[r2SCAN+rVV10] Fd-3m YRh2(100) on P63/mcm Zr5Si3(10-10): work of separation = 3.82 J/m², shortest distance across = 2.29 Å, contact potential = 0.597 eV